Crystal; Space group; Functional; Result
NaFeAlH₆; P312; DFT (r2SCAN); incompressibility 52 GPa
Zr₅Bi; Cmmm; DFT (r2SCAN); V/N 23.3 Å³/atom